Simulation summary

- Si0.5Ge0.5 (100) with each dimer carrying OH on its Si atom and H on its Ge atom, alternating from one side of the row to the other, reaction O-H* + WF6 → O-WF5* + HF (first ligand exchange), 1.22 nm² surface cell: r2SCAN+rVV10 (remark: one random arrangement of the alloy) interatomic distance of the newly created W-O bond in the reaction product 1.82 Å